Computed values

| compound | case | theory | remark | ΔE vs. Pca2_1 [meV per formula unit] |
|---|---|---|---|---|
| antipolar orthorhombic (Pbca) ZrO2 doped with 3.12 cat.% Ba, charge-compensated by oxygen vacancies on 1.56% of the O sites | no applied stress, one SQS realization with cell contents Zr31BaO63 | r²SCAN+rVV10 | not checked against measurements | -14.2 |
| lanthanum–cerium co-doped tetragonal ZrO2 (P42/nmc), on 6.25% and 3.12% of cation sites respectively, with 1.56% of O sites vacant as compensation | no applied stress, one SQS realization with cell contents Zr29La2CeO63 | HSE06 on r²SCAN+rVV10 geometries | the same calculation in r2SCAN+rVV10 missed its lab check | 1.0 |
| In/Nb co-substituted HfO2 (monoclinic, P21/c) with cation fractions of 3.12% and 3.12%, respectively | no applied stress, one SQS realization with cell contents Hf30InNbO64 | DFT (PBEsol) | not checked against measurements | -57.4 |
| antipolar orthorhombic (Pbca) Hf0.5Zr0.5O2 with Y on 12.5% of the cation sites, Ge on 6.25% of the cation sites and compensating vacancies on 3.12% of the O sites | stress-free, one quasi-random Hf13Zr13Y4Ge2O62 cell | DFT-LDA | not checked against measurements | 3.5 |
| monoclinic HfO2 (P21/c) alloyed with Zr at 50% of the metal sites | no applied stress, one SQS realization with cell contents Hf16Zr16O64 | HSE06 on r²SCAN+rVV10 geometries | not checked against measurements | -65.6 |
| ZrO2 in the tetragonal P42/nmc structure with Al replacing 12.5% of the cations and F replacing 6.25% of the anions | no applied stress, one SQS realization with cell contents Zr28Al4O60F4 | DFT (PBEsol) | the same calculation in r2SCAN+rVV10 missed its lab check; the polar phase is strongly distorted; a more distorted form of the stress-free polar phase is lower | -28.9 |
| monoclinic (P21/c) ZrO2 with Ca on 3.12% of the cation sites and Ta on 6.25% of the cation sites | stress-free, one quasi-random Zr29Ta2CaO64 cell | r²SCAN+rVV10 | not checked against measurements | -32.0 |
| La/Nb co-substituted HfO2 (monoclinic, P21/c) with cation fractions of 6.25% and 6.25%, respectively | no applied stress, one SQS realization with cell contents Hf28La2Nb2O64 | r²SCAN+rVV10 | not checked against measurements | -22.5 |
| non-polar orthorhombic (Pbcn) Hf0.75Zr0.25O2 | stress-free, one quasi-random Hf24Zr8O64 cell | DFT-LDA | not checked against measurements | 133.8 |
| Hf0.5Zr0.5O2:Co (6.25 cat%) in the monoclinic P21/c phase with compensating V_O on 3.12% of sites | no applied stress, one SQS realization with cell contents Hf15Zr15Co2O62 | r²SCAN+rVV10 | not checked against measurements | -41.8 |
| antipolar orthorhombic (Pbca) HfO2 with Al on 6.25% of the cation sites and compensating vacancies on 1.56% of the O sites, with the dopants filling adjacent cation planes in turn, normal to the polar phase's c axis | σ = 0, Hf30Al2O63 supercell | HSE06 on r²SCAN+rVV10 geometries | not checked against measurements | 3.5 |
| Be-doped, O-deficient tetragonal HfO2 (P42/nmc) with Be on 6.25% of cation sites and compensating vacancies on 3.12% of O sites | no applied stress, one SQS realization with cell contents Hf30Be2O62 | DFT-LDA | the same calculation in r2SCAN+rVV10 missed its lab check; the tetragonal cell is distorted, and is tetragonal only on average | -24.8 |
| antipolar Pbca Hf0.5Zr0.5O2 co-doped with 3.12% Y and 3.12% Ga on the cation sublattice and charge-compensated by 1.56% vacancies on the O sublattice | no applied stress, one SQS realization with cell contents Hf15Zr15YGaO63 | DFT (PBEsol) | not checked against measurements | -12.1 |
| Ge-doped antipolar o-ZrO2 (Pbca) with Ge on 3.12% of cation sites and 1.56% of O sites vacant without charge compensation | no applied stress, one SQS realization with cell contents Zr31GeO63 | HSE06 on r²SCAN+rVV10 geometries | not checked against measurements | -1.0 |
| tetragonal (P42/nmc) ZrO2 with Ni on 3.12% of the cation sites and compensating vacancies on 1.56% of the O sites | stress-free, one quasi-random Zr31NiO63 cell | HSE06 on r²SCAN+rVV10 geometries | the same calculation in r2SCAN+rVV10 missed its lab check | 24.8 |
| ZrO2 in the tetragonal P42/nmc structure with Y replacing 6.25% of the cations and F replacing 3.12% of the anions | no applied stress, one SQS realization with cell contents Zr30Y2O62F2 | HSE06 on r²SCAN+rVV10 geometries | the same calculation in r2SCAN+rVV10 missed its lab check | 31.6 |
| ZrO2:Ge (space group P42/nmc, 12.5 at.% Ge on a cation basis, dopants successively filling neighboring cation planes ⊥ the polar phase's a axis) | σ = 0, Zr28Ge4O64 supercell | DFT-LDA | the same calculation in r2SCAN+rVV10 missed its lab check | -1.5 |
| ZrO2:Zn (9.38 cat%) in the monoclinic P21/c phase with compensating V_O on 4.69% of sites | no applied stress, one SQS realization with cell contents Zr29Zn3O61 | DFT-LDA | not checked against measurements | -32.8 |
| Hf0.5Zr0.5O2 in the antipolar Pbca structure with a cation-site Ce doping level of 25% | no applied stress, one SQS realization with cell contents Hf12Zr12Ce8O64 | r2SCAN meta-GGA | not checked against measurements | 2.2 |
| Hf0.5Zr0.5O2:Yb (18.8 cat%) in the monoclinic P21/c phase with compensating V_O on 4.69% of sites | no applied stress, one SQS realization with cell contents Hf13Zr13Yb6O61 | HSE06 on r²SCAN+rVV10 geometries | not checked against measurements; the polar phase is strongly distorted; the monoclinic phase is strongly distorted | -37.8 |
| antipolar orthorhombic (Pbca) ZrO2 with Al on 6.25% of the cation sites, compensating vacancies on 1.56% of the O sites and uncompensated vacancies on 1.56% of the O sites | stress-free, one quasi-random Zr30Al2O62 cell | r2SCAN meta-GGA | not checked against measurements | 21.9 |
| HfO2 in the antipolar Pbca structure with a cation-site Ti doping level of 25% | no applied stress, one SQS realization with cell contents Hf24Ti8O64 | HSE06 on r²SCAN+rVV10 geometries | not checked against measurements | -0.1 |
| monoclinic (P21/c) Hf0.5Zr0.5O2 with Ga on 12.5% of the cation sites and Nb on 12.5% of the cation sites | stress-free, one quasi-random Hf12Zr12Ga4Nb4O64 cell | HSE06 on r²SCAN+rVV10 geometries | not checked against measurements | -63.4 |
| antipolar Pbca Hf0.5Zr0.5O2 co-doped with 12.5% La and 6.25% Ti on the cation sublattice and charge-compensated by 3.12% vacancies on the O sublattice | no applied stress, one SQS realization with cell contents Hf13Zr13La4Ti2O62 | r²SCAN+rVV10 | not checked against measurements | -18.6 |
| HfO2:Sm (12.5 cat%) in the monoclinic P21/c phase with compensating V_O on 3.12% of sites | no applied stress, one SQS realization with cell contents Hf28Sm4O62 | DFT-LDA | not checked against measurements | -15.8 |
| monoclinic (P21/c) Hf0.5Zr0.5O2 with Y on 3.12% of the cation sites, Gd on 3.12% of the cation sites and compensating vacancies on 1.56% of the O sites | stress-free, one quasi-random Hf15Zr15YGdO63 cell | HSE06 on r²SCAN+rVV10 geometries | not checked against measurements | -55.6 |
| non-polar orthorhombic (Pbcn) Hf0.5Zr0.5O2 with C on 6.25% of the cation sites | stress-free, one quasi-random Hf15Zr15C2O64 cell | HSE06 on r²SCAN+rVV10 geometries | not checked against measurements | 82.2 |
| monoclinic (P21/c) Hf0.5Zr0.5O2 with La on 6.25% of the cation sites, Ga on 6.25% of the cation sites and compensating vacancies on 3.12% of the O sites | stress-free, one quasi-random Hf14Zr14La2Ga2O62 cell | DFT-LDA | not checked against measurements | -16.2 |
| antipolar orthorhombic (Pbca) Hf0.25Zr0.75O2 with Ge on 6.25% of the cation sites | stress-free, one quasi-random Zr23Hf7Ge2O64 cell | r2SCAN meta-GGA | not checked against measurements | 20.7 |
| Sr-doped, O-deficient tetragonal Hf0.5Zr0.5O2 (P42/nmc) with Sr on 9.38% of cation sites and compensating vacancies on 4.69% of O sites | no applied stress, one SQS realization with cell contents Zr15Hf14Sr3O61 | r²SCAN+rVV10 | this method missed its lab check; the tetragonal cell is distorted, and is tetragonal only on average; nearer to cubic than to tetragonal | -46.3 |
| tetragonal (P42/nmc) Hf0.5Zr0.5O2 doped with 3.12 at.% Si (cation basis) | no applied stress, one SQS realization with cell contents Zr16Hf15SiO64 | DFT (PBEsol) | the same calculation in r2SCAN+rVV10 missed its lab check | 7.7 |
| aluminum–titanium co-doped tetragonal Hf0.5Zr0.5O2 (P42/nmc), on 12.5% and 6.25% of cation sites respectively, with 3.12% of O sites vacant as compensation | no applied stress, one SQS realization with cell contents Hf13Zr13Al4Ti2O62 | HSE06 on r²SCAN+rVV10 geometries | the same calculation in r2SCAN+rVV10 missed its lab check; a more distorted form of the stress-free polar phase is lower | -44.0 |